When an individual S atom on the (111) surface of Ag is calculated with r2SCAN+rVV10, the shortest adatom–Ag bond length at the global-minimum site is 2.44 Å, the height h at the preferred adsorption site, above the top atom of the clean surface is 1.72 Å, the Bader partial charge at the energetically preferred site is -0.61 e, the absolute Hirshfeld spin moment of the adatom at its most stable site is 0.00 μ_B and the energy of the hcp hollow relative to the fcc hollow is 0.072 eV.